Calculations on TlSr2OsO6 (P1) with r²SCAN shifted to the HSE06 gap yield a refractive index at 42° from [001] at a wavelength of 589 nm of 2.65, a n(589 nm) at 9° from the a axis of 3.09 and a refractive index n at 44° from [010] (λ = 589 nm) of 3.14. With r2SCAN, we obtain for Ir4Ga8B (I4_1/acd) a principal EFG component Vzz at the B site of 2.68 ×10²¹ V/m², an asymmetry parameter of the electric field gradient at B of 0.09, a magnitude of the B quadrupole coupling constant of 2.63 MHz and a highest zero-field quadrupole resonance frequency of the B nuclei of 1.32 MHz. Calculations on C12H8F2N2O2 (P-1) with r2SCAN yield a r2SCAN band gap without spin-orbit coupling of 2.29 eV. Calculations on YFePdGe2 (I-4m2) with r2SCAN yield a mean local plus induced spin moment per Fe atom of 2.96 Bohr magnetons.